DFT results

[HSE06] ScAgTiS4 (Imma) (remark: doubtful: it includes the strain energy of another functional's geometry): formation energy = -1.42 eV atom⁻¹
[HSE06] LaPt4Ga6 (P-6m2): formation energy = -0.93 eV atom⁻¹
[r2SCAN] ordered Cs0.25Li0.75Ta0.25Nb0.75S3 (R-3, #148): formation energy = -1.12 eV atom⁻¹
[HSE06] LaCoC2 (Cc, #9) (remark: doubtful: it includes the strain energy of another functional's geometry): formation energy = -0.24 eV atom⁻¹
[PET-OMat-S (machine-learned potential)] Rh3Ga2Al2 (R-3m): formation energy = -0.77 eV atom⁻¹
[MACE-MPA-0 (machine-learned potential)] lanthanum lutetium oxide (Pnma, #62): formation energy = -3.74 eV atom⁻¹
[PBEsol] Ti4GaC2S (P-6m2, #187): formation energy = -1.12 eV atom⁻¹
[SevenNet-l3i5+D3(BJ) (machine-learned potential)] LN-type zinc metastannate: formation energy = -1.61 eV atom⁻¹
[r2SCAN] Au8Zn2Sn (C2/m, #12): formation energy = -0.10 eV atom⁻¹
[vdW-DF-cx] FeTaNbS6 (P1, #1): formation energy = -1.11 eV atom⁻¹
[r2SCAN] ScMoO2 (R-3m, #166): formation energy = -2.31 eV atom⁻¹
[r2SCAN+D3(BJ)] Sn3Se2S4 (Cm): formation energy = -0.53 eV atom⁻¹